Computed values

WC gives Cu (copper) (I4/mmm) a density of states within about 0.2 eV of the Fermi level of 0.307 states/eV per atom and a mean Fermi velocity of 10.80 10⁵ m/s.

DFT-PBE predicts that Nb3Ru6Co2Ni (Pmm2) (at 12 GPa) has a lattice constant a of 3.768 Å, a lattice constant b of 3.791 Å, a lattice constant c of 11.18 Å, a density of 11.04 g/cm³, a mean distance to the nearest neighbour of 2.628 Å and a shortest distance from Ru to its first shell of neighbours of 2.590 Å.

PET-MAD-S 1.6 (machine-learned potential) gives ordered Sc0.6In0.4N (I4/mmm) a volume of 11.8 Å³/atom.

r2SCANh predicts that lead titanium tin oxide (Pb2TiSnO6) (P4/mmm) has a calculated band gap of 2.88 eV.

HSE06@PBE predicts that GeSiN2O (Cc) has a calculated band gap of 5.42 eV.

DFT-PBE gives spinel iron thiochromite (Fd-3m) (-1% equibiaxial strain in (001)) (remark: not the ground state) a calculated band gap of 0.00 eV.

PBE+U gives Mg2CoO3F (Pnma) a largest spin moment on one atom of 2.970 μB.

AM05 gives lithium tantalum oxide (Li7TaO6) (R3) (ε_[0001] = +4.5%, uniaxial) a calculated smallest direct gap of 4.611 eV.

DFT-PBEsol predicts that gallium carbide (Ga4C3) (R-3m) has an energy of formation of 0.50 eV/atom.

PBEsol+U predicts that ZnCr2O4 (zinc chromite) (I4_1/amd) has a calculated band gap of 2.47 eV.

DFT-PBEsol predicts that an atomically thin sheet of Sb2SeTe2 (under an in-plane biaxial strain of +3%) (remark: doubtful) has an electron affinity of 5.11 eV.

DFT (r2SCAN) predicts that Y2Sc5InN8 (Cmmm) (+1.5% shear strain between [010] and [001]) has a mean distance to the nearest neighbour of 2.283 Å, a shortest distance from Y to its first shell of neighbours of 2.325 Å and a longest distance from Y to its first shell of neighbours of 2.355 Å.